Task: estimate the r2SCAN+rVV10 result for Ca2Li2Sn2Te5 (P-3m1).
Answer: shear elastic modulus 25 GPa and tensile modulus 62 GPa

Q: What does r²SCAN give for Al3Au2Ge (R3m)?
A: The ΔHf is -0.31 eV per atom.

Task: estimate the r²SCAN result for the MgPd8Sb2(011) surface (Immm).
Answer: electron work function 4.56 eV

Q: What does HSE give for RbCa2Ta3O10 (P21/c)?
A: The calculated direct band gap is 4.27 eV.

Task: estimate the r²SCAN result for the GaInN2(100) surface (P-4m2).
Answer: surface formation energy 1.74 J m-2

Task: estimate the r²SCAN result for the Heusler Co2GeTi(110) surface (slab: large).
Answer: r²SCAN adsorption energy of H -0.97 eV, r2SCAN-calculated adsorption energy E_ads for CH3 -0.02 eV and r²SCAN adsorption energy difference ΔE_H − ΔE_CH3 -0.95 eV

Q: What does r²SCAN give for langbeinite-type Mg2O12Rb2S3 (remark: with most of the surface rearranged)?
A: The weighted surface energy γ̄ (Wulff shape) is 0.62 J m-2, the Wulff shape flatness is 1, the degree of elongation of the equilibrium particle shape is 1 and the E_f of a 5 nm nanoparticle is -2.060 eV per atom.

Q: What does r2SCAN+U give for LaBi7Fe6(BO3)14 (R-3) (remark: with spin-orbit coupling)?
A: The energy above the convex hull of competing phases is 32 meV atom⁻¹.